Simulation summary

gas-phase dissociation InMe(OMe)2⁻ → InMe(OMe)⁻ + OCH3 / ωB97M-V//ωB97X-D3(BJ) (remark: not checked against measurements) / E_diss at 0 K: 2.27 eV